Calculated properties

Within r2SCAN, an O atom (bonded to 2 In and 1 Zn; 3.61 Å from the defect) at an O vacancy holding two H (charge 0; as two H on metals; the missing O was bonded to 2 In and 1 Ga; nearest metals Ga at 1.8 Å, In at 2.3 Å, Zn at 2.8 Å, In at 2.9 Å and Zn at 3.5 Å) in a-InGaZnO$_{4}$ (cooling rate 270 K/ps) (remark: not checked against measurements; a learned potential made the glass; includes a lasting rearrangement of the glass; with the core hole its sign may differ) is found to have an O 1s binding energy shift in the initial-state approximation, relative to the O mean in the pristine film of -0.66 eV and an initial-state contribution to the O 1s binding energy shift, referenced to the same atom with no defect present of -0.17 eV.